Computed values

1. a Mo vacancy near the interface of amorphous HfO2 on monolayer MoS2, 3.1 Å into the monolayer MoS2 from interface 2, at a site bonded to 6 S: HSE06+D3(BJ) (remark: one site in one model; the carrier is trapped on other atoms nearby; this method missed its lab check) Fermi contact coupling of 95Mo at the atom carrying the most spin, charge state +1 52.6 MHz